DFT results

Task: estimate the HSE06@PBE result for SnSi2GeO8 (P1, No. 1).
Answer: calculated widest gap near the Fermi level 5.138 eV and calculated gap between filled and empty levels 5.138 eV

Q: What does HSE06@PBE give for the (010) surface of SnSiO4 (Cmmm, No. 65) (12.8 Å thick film)?
A: The calculated band gap is 3.45 eV.

Task: estimate the optB88-vdW result for the (100) surface of NiCu5 (C2/m, No. 12) (6.1 Å thick film).
Answer: density of states within about 0.2 eV of the Fermi level 0.448 states/eV per atom

Task: estimate the GGA-PBEsol result for ZnSnAl4O8 (C2/m, No. 12).
Answer: calculated widest gap near the Fermi level 1.123 eV and calculated gap between filled and empty levels 0.329 eV

Task: estimate the GGA-PBE result for V(F)^0 in Cs2CdHgF6 (Fm-3m, No. 225) (periodic cell with 30 atoms).
Answer: mean outward shift of the defect site's first shell of neighbours -0.018 Å and largest shift of a host atom 0.310 Å

Q: What does GGA-PBE give for B2NAs (C2/m, No. 12)?
A: The shortest distance between two atoms is 1.445 Å.

Task: estimate the r²SCAN result for Sb(Al)^0 (site 2 of 2) in GaAl4Sb5 (Cm, No. 8) (periodic cell with 50 atoms).
Answer: mean outward shift of the defect site's first shell of neighbours 0.273 Å and largest shift of a host atom 0.288 Å

Q: What does PET-OMAD-S (machine-learned potential) give for HfZrCN (P4/mmm, No. 123)?
A: The formation energy is -1.52 eV/atom.

Q: What does r²SCAN give for the (001) surface of ZrTa2Si6 (C222, No. 21) (6.7 Å thick film)?
A: The density of states within about 0.2 eV of the Fermi level is 0.804 states/eV per atom.

Q: What does HSE give for In(Si) (4-fold site) in Ge3Si3N8 (Imm2, No. 44) (1 in every 6 substituted) (remark: doubtful: the moment doesn't fit the electron count, so bands are partly filled on this k-mesh)?
A: The calculated widest gap near the Fermi level is 2.798 eV, the calculated gap between filled and empty levels is 0.000 eV, the net spin moment of the cell is 0.735 μB and the largest spin moment on one atom is 0.175 μB.

Task: estimate the PBE+D3(BJ) result for VSnS2Se2 (Pm, No. 6).
Answer: net magnetic moment 0.12 μB/atom

Task: estimate the BLYP result for MgCdTe2 (P3m1).
Answer: calculated widest gap near the Fermi level 1.606 eV and calculated gap between filled and empty levels 1.606 eV

Task: estimate the r²SCAN result for CSi3 (P3m1, No. 156).
Answer: density of states within about 0.2 eV of the Fermi level 0.207 states/eV per atom and mean Fermi velocity 5.412 10⁵ m/s

Q: What does r²SCAN give for Ga(Ge) (site 1 of 2) in a sheet of GeAsSe (25% Ga doping) (remark: doubtful)?
A: The ionization energy is 5.76 eV.

Q: What does GGA-PBEsol give for the (11-20) surface of CuCrSe2 (R3m, No. 160) (5.5 Å thick film)?
A: The surface energy is 0.60 J/m2.

Q: What does LDA give for the (100) surface of WMo5 (P2/m, No. 10) (5.4 Å thick film) (remark: doubtful: it includes the strain energy of another functional's geometry)?
A: The surface energy is 3.71 J/m2.

Task: estimate the GGA-PBE result for V(Te)^0 in RbFeTe2 (C2/c, No. 15) (periodic cell with 32 atoms).
Answer: mean outward shift of the defect site's first shell of neighbours 0.478 Å and largest shift of a host atom 0.491 Å

Q: What does GGA-PBEsol give for the (100) surface of BaLiTeF (P4/nmm, No. 129) (4.5 Å thick film)?
A: The mean distance to the nearest neighbour is 2.575 Å, the distance between the film's outermost nuclei is 3.085 Å and the shortest distance between two atoms is 2.529 Å.

Task: estimate the GGA-PBE result for the (001) surface of BaNi2As2 (C2/m, No. 12) (11.8 Å thick film).
Answer: density of states within about 0.2 eV of the Fermi level 0.709 states/eV per atom

Q: What does GGA-PBEsol give for the (100) surface of GeSi2 (C2/m) (5.8 Å film, hydrogen-capped)?
A: The electron affinity is 3.42 eV.

Q: What does MACE-MPA-0+D3(BJ) (machine-learned potential) give for Bi(Mo) in WMoSe4 (C2/m, No. 12) (1 in every 4 substituted)?
A: The substitution energy is 4.27 eV.

Task: estimate the r²SCAN result for the (11-20) surface of CdBe4S3Se2 (R3m, No. 160) (3.6 Å thick film).
Answer: mean distance to the nearest neighbour 2.077 Å, distance between the film's outermost nuclei 2.765 Å and shortest distance between two atoms 1.998 Å

Task: estimate the GGA-PBE result for the (11-20) surface of AlBNP (P3m1) (6.3 Å film).
Answer: mean distance to the nearest neighbour 1.698 Å, distance between the film's outermost nuclei 5.298 Å and shortest distance between two atoms 1.416 Å

Task: estimate the PET-OMAD-S (machine-learned potential) result for LiSc (P4/mmm).
Answer: volume 21.0 Å³/atom